At the SevenNet-l3i5 (machine-learned potential) level, Co3 Ni1 (R3̄m) shows a minimum optical phonon frequency ω_min at the Γ point (imaginary modes negative) of 95.71 cm^-1.

According to PET-OMAD-S+D3(BJ) (machine-learned potential), In6 S3 Se2 Te1 (Cm) has a minimum optical phonon frequency ω_min at the Γ point (imaginary modes negative) of 34.71 cm^-1.

According to PBEsol, Ag1 F6 K1 (R3̄m) has a minimum optical phonon frequency ω_min at the Γ point (imaginary modes negative) of -46.97 cm^-1, an average high-frequency dielectric constant of 2.925 and a directionally averaged long-wavelength refractive index of 1.710.

At the PBEsol level, Ag8 In3 (C2/m) shows a minimum optical phonon frequency ω_min at the Γ point (imaginary modes negative) of 45.90 cm^-1.

At the SevenNet-l3i5 (machine-learned potential) level, Al1 Cu2 Pt1 (I4̄m2) shows a minimum optical phonon frequency ω_min at the Γ point (imaginary modes negative) of 93.47 cm^-1.

At the PBEsol level, Al2 Sn4 Sr3 (C2/m) shows a minimum optical phonon frequency ω_min at the Γ point (imaginary modes negative) of 39.72 cm^-1.

According to rVV10, Al2 Ni2 Se5 (P3̄m1) (remark: not the ground state; doubtful) has a minimum optical phonon frequency ω_min at the Γ point (imaginary modes negative) of 17.70 cm^-1.

At the Stillinger-Weber (force field) level, Cd1 S2 Se3 Zn4 (Imm2) shows a minimum optical phonon frequency ω_min at the Γ point (imaginary modes negative) of 62.87 cm^-1.

At the EAM (force field) level, Co1 Fe2 Ni1 (R3m) shows a minimum optical phonon frequency ω_min at the Γ point (imaginary modes negative) of 78.55 cm^-1.

According to SevenNet-0 (machine-learned potential), As1 La1 Pd1 Rh1 Sb1 (P4/nmm) has a minimum optical phonon frequency ω_min at the Γ point (imaginary modes negative) of 23.31 cm^-1.

At the PBEsol level, Ag1 La8 Sn2 (C2/m) shows a minimum optical phonon frequency ω_min at the Γ point (imaginary modes negative) of 27.16 cm^-1.

At the PBEsol level, Hf2Nb2CN2 (Imm2) shows a minimum optical phonon frequency ω_min at the Γ point (imaginary modes negative) of 127.3 cm^-1.